{"compound": "SnZnO2 (tin zinc oxide)", "space_group": "P4mm", "method": "MACE-MPA-0 (machine-learned potential)", "remark": "doubtful: it includes the strain energy of another functional's geometry", "E_f [eV per atom]": -1.24}
{"compound": "NaLaHf2O6", "space_group": "Fm-3m", "system": "at 12 GPa", "method": "HSE06", "calculated band gap [eV]": 4.73}
{"compound": "In2Ga2P3As", "space_group": "R3m", "system": "ε_[0001] = +3%, uniaxial", "method": "HSE06", "calculated band gap [eV]": 0.76}
{"compound": "Ga3AlP4", "space_group": "P3m1", "method": "HSE06@PBE", "calculated band gap [eV]": 2.18}
{"compound": "CdMg5S6 (cadmium magnesium sulfide)", "space_group": "Cmm2", "method": "rev-vdW-DF2", "E_f [eV per atom]": -1.11}
{"compound": "cubic Laves phase YIr2", "system": "-1.5% isotropic strain within the (001) plane", "method": "LDA (VWN)", "DOS within ~0.2 eV of EF [states/eV per atom]": 0.596}
{"compound": "Cr-Co-Al compound CrCo2Al", "space_group": "Fm-3m", "method": "PBEsol", "remark": "doubtful", "DOS within ~0.2 eV of EF [states/eV per atom]": 1.024}
{"compound": "hcp ruthenium metal", "system": "+3.38% shear deformation between [0001] and [1-100]", "method": "EAM (force field)", "E_strain [meV per atom]": 9.673, "shear stress [GPa]": 6.813}
{"compound": "dhcp aluminum", "method": "PBEsol", "remark": "doubtful", "average band velocity magnitude at EF [10⁵ m/s]": 13.02}
{"compound": "AgCrSSe", "space_group": "R3m", "system": "at a pressure of 6 GPa", "method": "PBE", "net spin moment [μB/atom]": 0.75}
{"compound": "Zr3Nb2C5", "space_group": "I4/mmm", "system": "at 20 GPa", "method": "PBE", "lattice parameter a [Å]": 3.193, "lattice parameter c [Å]": 22.49, "mass per unit volume [g/cm³]": 7.527, "avg. NN distance rNN [Å]": 2.224, "distance from carbon to the closest atom in its first coordination shell [Å]": 2.197, "largest C–ligand distance in the first coordination shell [Å]": 2.323}
{"compound": "CsKTe (cesium potassium telluride)", "space_group": "F-43m", "method": "PBEsol", "bulk modulus B0 [GPa]": 12}